{"formula": "alpha-GeTe", "case": "vanadium-on-Ge substitution, with the pure elements as reservoirs", "xc": "r2SCAN+rVV10 with HSE06 band edges", "remark": "not checked against measurements", "formation energy ΔEf with the Fermi level at the center of the bandgap [eV]": -0.73, "equilibrium charge state for a mid-gap Fermi level [e]": 0.00}
{"formula": "zinc-blende AlAs", "sg": "F-43m", "case": "Co on Al's site, with the pure elements as reservoirs", "xc": "rev-vdW-DF2 with HSE06 band edges", "remark": "not checked against measurements", "formation energy ΔEf with the Fermi level at the center of the bandgap [eV]": 2.33, "equilibrium charge state for a mid-gap Fermi level [e]": -1}
{"formula": "alpha-Al2O3", "sg": "R-3c, rhombohedral", "case": "Mo-on-Al substitution (MoAl), in the growth that favours it most, with chemical potentials relative to the elements of 0 eV for Mo and -3.51 eV for Al", "xc": "r2SCAN with HSE06 band edges", "remark": "not checked against measurements", "formation energy ΔEf with the Fermi level at the center of the bandgap [eV]": 1.98}
{"formula": "cuprite Cu2O", "case": "W-on-Cu substitution (WCu), with the pure elements as reservoirs", "xc": "r2SCAN with HSE06 band edges", "remark": "not checked against measurements", "formation energy ΔEf with the Fermi level at the center of the bandgap [eV]": 1.91, "equilibrium charge state for a mid-gap Fermi level [e]": 1}
{"formula": "cubic Y2O3", "sg": "Ia-3", "case": "interstitial Li, with the pure elements as reservoirs", "xc": "rev-vdW-DF2 with HSE06 band edges", "remark": "a lower state may be missing; not checked against measurements", "formation energy ΔEf with the Fermi level at the center of the bandgap [eV]": -0.83, "equilibrium charge state for a mid-gap Fermi level [e]": 1}
{"formula": "HfSiO4", "sg": "I41/amd, tetragonal", "case": "S-on-O substitution (SO), with the pure elements as reservoirs", "xc": "r2SCAN with HSE06 band edges", "remark": "not checked against measurements", "formation energy ΔEf with the Fermi level at the center of the bandgap [eV]": 5.72, "equilibrium charge state for a mid-gap Fermi level [e]": 0.00}
{"formula": "h-BN", "sg": "P63/mmc", "case": "P on N's site, with the pure elements as reservoirs", "xc": "r2SCAN+rVV10 with HSE06 band edges", "remark": "not converged with the cell's size; not checked against measurements", "formation energy ΔEf with the Fermi level at the center of the bandgap [eV]": 5.46, "equilibrium charge state for a mid-gap Fermi level [e]": 0.00}
{"formula": "tetragonal PbTiO3", "sg": "P4mm", "case": "P on Ti's site, with the pure elements as reservoirs", "xc": "rev-vdW-DF2 with HSE06 band edges", "remark": "not checked against measurements", "formation energy ΔEf with the Fermi level at the center of the bandgap [eV]": 3.96, "equilibrium charge state for a mid-gap Fermi level [e]": 1}
{"formula": "bixbyite In2O3", "sg": "Ia-3, cubic", "case": "Ta interstitial (Ta_i), with the pure elements as reservoirs", "xc": "rev-vdW-DF2 with HSE06 band edges", "remark": "a lower state may be missing; an unsure finite-size correction; not checked against measurements", "formation energy ΔEf with the Fermi level at the center of the bandgap [eV]": -3.83, "equilibrium charge state for a mid-gap Fermi level [e]": 5}
{"formula": "2H-WSe2", "sg": "P63/mmc, hexagonal", "case": "O interstitial (O_i), with the pure elements as reservoirs", "xc": "HSE06", "remark": "a lower state may be missing; not checked against measurements", "formation energy ΔEf with the Fermi level at the center of the bandgap [eV]": 0.17, "equilibrium charge state for a mid-gap Fermi level [e]": 0.00, "E_f(q = 0, EF = E_VBM) [eV]": 0.17}
{"formula": "wurtzite CdS", "sg": "P63mc", "case": "interstitial Co, with the pure elements as reservoirs", "xc": "r2SCAN+rVV10 with HSE06 band edges", "remark": "a lower state may be missing; not checked against measurements", "formation energy ΔEf with the Fermi level at the center of the bandgap [eV]": 1.27, "equilibrium charge state for a mid-gap Fermi level [e]": 1}
{"formula": "A-type La2O3", "case": "Zn-on-La substitution (ZnLa), with the pure elements as reservoirs", "xc": "rev-vdW-DF2 with HSE06 band edges", "remark": "not checked against measurements", "formation energy ΔEf with the Fermi level at the center of the bandgap [eV]": 5.62, "equilibrium charge state for a mid-gap Fermi level [e]": -1}
{"formula": "GaN", "case": "Zn-on-Ga substitution (ZnGa), with the pure elements as reservoirs", "xc": "rev-vdW-DF2 with HSE06 band edges", "remark": "not checked against measurements", "formation energy ΔEf with the Fermi level at the center of the bandgap [eV]": 1.72, "equilibrium charge state for a mid-gap Fermi level [e]": -1}
{"formula": "ZnInGaO4", "sg": "R3m, rhombohedral", "case": "Hf-on-In substitution (HfIn), with the pure elements as reservoirs", "xc": "r2SCAN with HSE06 band edges", "remark": "not checked against measurements", "formation energy ΔEf with the Fermi level at the center of the bandgap [eV]": -6.05, "equilibrium charge state for a mid-gap Fermi level [e]": 1}
{"formula": "As2Se3", "sg": "C2/m, monoclinic", "case": "O-on-Se substitution (OSe), on the 4i site with 3 As neighbours at a mean 2.64 Å, with the pure elements as reservoirs", "xc": "r2SCAN+rVV10 with HSE06 band edges", "remark": "a lower state may be missing; not checked against measurements", "formation energy ΔEf with the Fermi level at the center of the bandgap [eV]": -1.09, "equilibrium charge state for a mid-gap Fermi level [e]": 0.00}
{"formula": "AlSb", "case": "Ta-on-Al substitution (TaAl), with the pure elements as reservoirs", "xc": "rev-vdW-DF2 with HSE06 band edges", "remark": "not checked against measurements", "formation energy ΔEf with the Fermi level at the center of the bandgap [eV]": 3.29, "equilibrium charge state for a mid-gap Fermi level [e]": 0.00}
{"formula": "3C-SiC", "case": "W interstitial (W_i), with the pure elements as reservoirs", "xc": "rev-vdW-DF2 with HSE06 band edges", "remark": "a lower state may be missing; not checked against measurements", "formation energy ΔEf with the Fermi level at the center of the bandgap [eV]": 9.87, "equilibrium charge state for a mid-gap Fermi level [e]": 1}
{"formula": "GaAl7N8", "sg": "Cm, monoclinic", "case": "Sb-on-Ga substitution (SbGa), an ordered alloy, with the pure elements as reservoirs", "xc": "r2SCAN with HSE06 band edges", "remark": "an unsure finite-size correction; not checked against measurements", "formation energy ΔEf with the Fermi level at the center of the bandgap [eV]": 4.33, "equilibrium charge state for a mid-gap Fermi level [e]": 2}
{"formula": "monoclinic ZrO2", "sg": "P21/c, monoclinic", "case": "H-on-O substitution (HO), on the 4e site with 3 Zr + 1 O neighbours at a mean 2.21 Å, with the pure elements as reservoirs", "xc": "rev-vdW-DF2 with HSE06 band edges", "remark": "not checked against measurements", "formation energy ΔEf with the Fermi level at the center of the bandgap [eV]": 3.74, "equilibrium charge state for a mid-gap Fermi level [e]": 1}
{"formula": "GeSi3", "sg": "P-4m2", "case": "Sc on Ge's site, an ordered alloy, with the pure elements as reservoirs", "xc": "HSE06", "remark": "a hybrid suits this metal reservoir poorly; not checked against measurements", "formation energy ΔEf with the Fermi level at the center of the bandgap [eV]": 2.04, "equilibrium charge state for a mid-gap Fermi level [e]": -1, "E_f(q = +1, EF = E_VBM) [eV]": 2.13, "E_f(q = 0, EF = E_VBM) [eV]": 2.25, "E_f(q = -1, EF = E_VBM) [eV]": 2.50}
{"formula": "wurtzite CdSe", "sg": "P63mc", "case": "Al on Cd's site, with the pure elements as reservoirs", "xc": "r2SCAN+rVV10 with HSE06 band edges", "remark": "not checked against measurements", "formation energy ΔEf with the Fermi level at the center of the bandgap [eV]": -1.00, "equilibrium charge state for a mid-gap Fermi level [e]": 1}
{"formula": "ferroelectric LiTaO3", "case": "Zr-on-Ta substitution (ZrTa), with the pure elements as reservoirs", "xc": "HSE06", "remark": "a hybrid suits this metal reservoir poorly; not checked against measurements", "formation energy ΔEf with the Fermi level at the center of the bandgap [eV]": -0.14, "equilibrium charge state for a mid-gap Fermi level [e]": -1, "E_f(q = +3, EF = E_VBM) [eV]": -1.84, "E_f(q = -1, EF = E_VBM) [eV]": 2.61}
{"formula": "HfZrO4", "sg": "Cmmm", "case": "S on O's site, on the 4j site with 2 Hf + 1 Zr neighbours at a mean 2.10 Å, with the pure elements as reservoirs", "xc": "rev-vdW-DF2 with HSE06 band edges", "remark": "not checked against measurements", "formation energy ΔEf with the Fermi level at the center of the bandgap [eV]": 4.62, "equilibrium charge state for a mid-gap Fermi level [e]": 0.00}
{"formula": "ferroelectric LiNbO3", "sg": "R3c", "case": "Ti on Nb's site, with the pure elements as reservoirs", "xc": "rev-vdW-DF2 with HSE06 band edges", "remark": "not checked against measurements", "formation energy ΔEf with the Fermi level at the center of the bandgap [eV]": 0.29, "equilibrium charge state for a mid-gap Fermi level [e]": -1}
{"formula": "cubic Dy2O3", "case": "La-on-Dy substitution (LaDy), on the 8a site with 6 O neighbours at a mean 2.28 Å, with the pure elements as reservoirs", "xc": "rev-vdW-DF2 with HSE06 band edges", "remark": "the guest's 4f shell is frozen; not checked against measurements", "formation energy ΔEf with the Fermi level at the center of the bandgap [eV]": 0.56, "equilibrium charge state for a mid-gap Fermi level [e]": 0.00}
{"formula": "Ge4Se3S", "sg": "P-1, triclinic", "case": "As interstitial (As_i), an ordered alloy, in the growth that favours it most, with chemical potentials relative to the elements of -0.16 eV for As", "xc": "r2SCAN+rVV10 with HSE06 band edges", "remark": "a lower state may be missing; not checked against measurements", "formation energy ΔEf with the Fermi level at the center of the bandgap [eV]": 1.49}
{"formula": "monoclinic Ga2O3", "case": "Rh-on-Ga substitution (RhGa), on the 4i site with 6 O neighbours at a mean 2.00 Å, with the pure elements as reservoirs", "xc": "r2SCAN with HSE06 band edges", "remark": "not checked against measurements", "formation energy ΔEf with the Fermi level at the center of the bandgap [eV]": 3.06, "equilibrium charge state for a mid-gap Fermi level [e]": 0.00}
{"formula": "t-Te", "case": "Ta interstitial (Ta_i), with the pure elements as reservoirs", "xc": "r2SCAN+rVV10 with HSE06 band edges", "remark": "an unsure finite-size correction; a lower state may be missing; not checked against measurements", "formation energy ΔEf with the Fermi level at the center of the bandgap [eV]": 1.35, "equilibrium charge state for a mid-gap Fermi level [e]": 2}
{"formula": "ferroelectric orthorhombic HfO2", "case": "Mn-on-Hf substitution (MnHf), with the pure elements as reservoirs", "xc": "r2SCAN with HSE06 band edges", "remark": "not checked against measurements", "formation energy ΔEf with the Fermi level at the center of the bandgap [eV]": 5.82, "equilibrium charge state for a mid-gap Fermi level [e]": -2}
{"formula": "InAs", "case": "Nb-on-In substitution (NbIn), with the pure elements as reservoirs", "xc": "r2SCAN+rVV10 with HSE06 band edges", "remark": "not checked against measurements", "formation energy ΔEf with the Fermi level at the center of the bandgap [eV]": 1.18, "equilibrium charge state for a mid-gap Fermi level [e]": 1}
{"formula": "GaAs", "case": "N interstitial (N_i), with the pure elements as reservoirs", "xc": "HSE06", "remark": "a lower state may be missing; not checked against measurements", "formation energy ΔEf with the Fermi level at the center of the bandgap [eV]": 3.23, "equilibrium charge state for a mid-gap Fermi level [e]": 0.00, "E_f(q = +1, EF = E_VBM) [eV]": 3.13, "E_f(q = 0, EF = E_VBM) [eV]": 3.23, "E_f(q = -1, EF = E_VBM) [eV]": 4.06}
{"formula": "ZnTe", "case": "Cr-on-Zn substitution (CrZn), with the pure elements as reservoirs", "xc": "rev-vdW-DF2 with HSE06 band edges", "remark": "not checked against measurements", "formation energy ΔEf with the Fermi level at the center of the bandgap [eV]": 1.70, "equilibrium charge state for a mid-gap Fermi level [e]": 0.00}